Simulation summary

Q: What does r²SCAN give for Li$_{8}$Fe$_{2}$Pd$_{9}$ (space group P-3m1)?
A: The mean atomic volume is 13.7 Å3/atom.

Task: estimate the GGA-PBE result for LiSnF3 (space group R3m) (compare: mixture).
Answer: volume per atom (PBE) 14.68 Å3/atom and PBE formation energy -2.522 eV atom⁻¹